Computed values

crystal  space group  case  method  remark  result  experiment
Ga7SbAs8  Pm, #6  -  MACE-MPA-0 (machine-learned potential)  -  lowest optical phonon at the zone centre (negative if imaginary) 37.59 cm⁻¹  -
cubic perovskite cesium magnesium fluoride  -  -  DFT (LDA)  -  lowest optical phonon at the zone centre (negative if imaginary) 163.5 cm⁻¹; mean electronic relative permittivity 2.547; long-wavelength refractive index (mean over directions) 1.596; birefringence (extraordinary less ordinary index) 0.000  -
GeSi2  Imm2, #44  -  PET-MAD-S 1.6 (machine-learned potential)  -  lowest optical phonon at the zone centre (negative if imaginary) 109.2 cm⁻¹  -
Au4Co5Sn3  P3m1, #156  -  SevenNet-l3i5 (machine-learned potential)  -  lowest optical phonon at the zone centre (negative if imaginary) 14.86 cm⁻¹  -
tetragonal hafnium oxide  -  (110) in-plane biaxial strain of +2%, no out-of-plane cell relaxation  CHGNet 0.3.0+D3(BJ) (machine-learned potential)  -  lowest optical phonon at the zone centre (negative if imaginary) -120.5 cm⁻¹  -
RuCo6Ni  Pm, #6  -  MACE-MPA-0 (machine-learned potential)  -  lowest optical phonon at the zone centre (negative if imaginary) 88.49 cm⁻¹  -
orthorhombic potassium niobate  -  -  DFT-PBEsol  -  lowest optical phonon at the zone centre (negative if imaginary) -49.18 cm⁻¹; mean electronic relative permittivity 5.595; long-wavelength refractive index (mean over directions) 2.365  electronic permittivity = 4.69, refractive index = 2.3
TiWCo4  F-43m, #216  -  PET-OMat-S (machine-learned potential)  -  lowest optical phonon at the zone centre (negative if imaginary) -82.48 cm⁻¹  -
LaAgO2  R-3m, #166  uniaxially strained by +2% along [0001], zero transverse strain  PET-OMAD-S (machine-learned potential)  -  lowest optical phonon at the zone centre (negative if imaginary) 69.58 cm⁻¹  -
InGaP2  P3m1, #156  -  DFT-PBEsol  -  lowest optical phonon at the zone centre (negative if imaginary) 59.99 cm⁻¹  -
lanthanum yttrium oxide  P3m1, #156  (0001) in-plane biaxial strain of +3%, no out-of-plane cell relaxation  PET-MAD-S 1.6 (machine-learned potential)  -  lowest optical phonon at the zone centre (negative if imaginary) 94.74 cm⁻¹  -
Sc3AlN4  C2/m  -1.6% biaxial strain in the (001) plane  DFT-r2SCAN  -  lowest optical phonon at the zone centre (negative if imaginary) 170.9 cm⁻¹  -
zinc-blende indium phosphide  -  under biaxial strain of +0.5% in the (001) plane  PBEsol+D3(BJ)  -  lowest optical phonon at the zone centre (negative if imaginary) 308.2 cm⁻¹  -
BAl3N2P2  Pm, #6  -  DFT-PBE  -  lowest optical phonon at the zone centre (negative if imaginary) 147.6 cm⁻¹  -
Ti3SeS2  P-6m2, #187  -  PET-OMat-S (machine-learned potential)  -  lowest optical phonon at the zone centre (negative if imaginary) 150.2 cm⁻¹  -
rutile GeO2  P42/mnm  -2.4% uniaxial strain along [001]  rigid-ion Morse (force field)  -  lowest optical phonon at the zone centre (negative if imaginary) 230.4 cm⁻¹  -
GaAl4P5  I-4m2, #119  under biaxial strain of -1% in the (001) plane  DFT-PBE  -  lowest optical phonon at the zone centre (negative if imaginary) 84.71 cm⁻¹; mean electronic relative permittivity 8.586; long-wavelength refractive index (mean over directions) 2.930  -
YAg2  I4/mmm, #139  shear strain of +2.25% between the [110] and [001] directions  DFT-PBE  -  lowest optical phonon at the zone centre (negative if imaginary) 98.33 cm⁻¹  -
BaHgAsF  P4/nmm, #129  -  DFT-PBEsol  -  lowest optical phonon at the zone centre (negative if imaginary) 43.68 cm⁻¹  -
CdNiCl4  C2/m  -  rVV10  -  lowest optical phonon at the zone centre (negative if imaginary) 73.57 cm⁻¹  -
HfZrTa2W2  Pmma, #51  -  PET-OMAD-S (machine-learned potential)  -  lowest optical phonon at the zone centre (negative if imaginary) 83.01 cm⁻¹  -
Ba2LaTaO6  R-3, #148  (0001) in-plane biaxial strain of +4.5%, no out-of-plane cell relaxation  PET-OMAD-S (machine-learned potential)  -  lowest optical phonon at the zone centre (negative if imaginary) 51.95 cm⁻¹  -
GeSnS3Se  P3m1, #156  -  PET-OMat-S+D3(BJ) (machine-learned potential)  -  lowest optical phonon at the zone centre (negative if imaginary) 31.35 cm⁻¹  -
Pt2Cu2Al  I4/mmm, #139  -  SevenNet-l3i5 (machine-learned potential)  doubtful: it relaxed to a cell whose proportions differ from the given one's by over 8%  lowest optical phonon at the zone centre (negative if imaginary) 67.33 cm⁻¹  -
SnSi5  P3m1, #156  (0001) in-plane biaxial strain of +2.4%, no out-of-plane cell relaxation  DFT-PBEsol  -  lowest optical phonon at the zone centre (negative if imaginary) 65.16 cm⁻¹  -
GaInAsBi  R3m, #160  in the unit cell of GaInAsSb  DFT-PBE  -  lowest optical phonon at the zone centre (negative if imaginary) 30.93 cm⁻¹  -
tungsten triselenide  Pm-3m, #221  -  DFT-PBE  -  lowest optical phonon at the zone centre (negative if imaginary) -50.98 cm⁻¹  -
wurtzite cadmium sulfide  P63mc, #186  -  DFT-PBEsol  -  lowest optical phonon at the zone centre (negative if imaginary) 41.96 cm⁻¹  -
hcp niobium  P63/mmc, #194  -  ADP (force field)  doubtful: it relaxed to a cell whose proportions differ from the given one's by over 8%  lowest optical phonon at the zone centre (negative if imaginary) 16.39 cm⁻¹  -
TiSn2O6  C2, #5  -  DFT-PBEsol  -  lowest optical phonon at the zone centre (negative if imaginary) 137.0 cm⁻¹; mean electronic relative permittivity 4.338; long-wavelength refractive index (mean over directions) 2.083  -
AlB2-type hafnium diboride  P6/mmm, #191  under biaxial strain of +0.8% in the (0001) plane  DFT (LDA)  -  lowest optical phonon at the zone centre (negative if imaginary) 458.2 cm⁻¹  -
GeSiN2O  P21  -  DFT-PBE  -  lowest optical phonon at the zone centre (negative if imaginary) 155.9 cm⁻¹; mean electronic relative permittivity 3.704; long-wavelength refractive index (mean over directions) 1.925  -